DFT results

formula	symmetry	system	experimental value	functional	remark	result
Pt2Al	Pnma	(100) surface, 8.1 Å film	-	r2SCAN+SOC	-	work function 4.72 eV
Ca4Ga2Al	R-3m	-	-	DFT-LDA	doubtful: it includes the strain energy of another functional's geometry	energy of formation -0.31 eV/atom
ScYSb2(100) surface	Pmmn	film 8.4 angstroms in thickness	-	DFT-LDA	-	density of states within about 0.2 eV of the Fermi level 0.295 states/eV per atom
ZnRhCa(110) surface	Pnma	film 11.1 angstroms in thickness	-	DFT-LDA	-	work function 2.75 eV
Hg2Zn4S2TeSe3	Cm	-	-	optPBE-vdW	doubtful: it includes the strain energy of another functional's geometry	energy of mixing from HgZn2SSe2 and HgZn2STe2 in the P3m1 structure 0.855 meV/atom
ZnPtSc	Cmcm	neutral Sc antisite on the Zn site (ScZn), supercell of 36 atoms	-	MS-PBEl	-	density of states within about 0.4 eV of the Fermi level 0.479 states/eV per atom
ordered In2SSe1.5Te0.5	-	neutral Se-site vacancy (VSe) (site 2 of 3) in a sheet, supercell of 20 atoms	-	GGA-PBEsol	doubtful	ionization energy 5.92 eV
Cu2MgSiSSe3(010) surface	Cm	film 4.0 angstroms in thickness	-	r2SCAN meta-GGA	-	electron affinity 3.18 eV
Be2Zr	P6/mmm	(10-11) surface, 9.2 Å film	-	DFT-LDA	-	calculated band gap 0.00 eV
ordered Sr2Si0.75Ge0.25O4	P1	-	-	GGA-PBEsol	-	volume 14.0 Å³/atom
BaPdZnAl	R3m	-	-	GGA-PBEsol	-	density of states within about 0.4 eV of the Fermi level 0.712 states/eV per atom
SrTiO3	R-3	(11-20) surface, 5.4 Å film	bulk SrTiO3 (cubic perovskite, Pm-3m): band gap = 3.2 eV	r2SCAN+D3(BJ)-ATM+SOC	-	calculated band gap 3.97 eV
Sn2AgAu(010) surface	P2_1/m	film 6.5 angstroms in thickness	-	HSE06 hybrid DFT	doubtful: the k-mesh, or the interpolation on it, may be too coarse	work function 4.29 eV
Hf3VC4	Pm-3m	Y substituting for Hf, 1 in 12	-	BEEF-vdW	doubtful: it includes the strain energy of another functional's geometry	substitution energy 2.03 eV
Ni4Co2La3	C2/m	-	-	HSE06 hybrid DFT	-	calculated band gap 0.00 eV
Sn2Ga2Au5	P-1	-	-	r2SCAN meta-GGA	-	density of states within about 0.4 eV of the Fermi level 0.321 states/eV per atom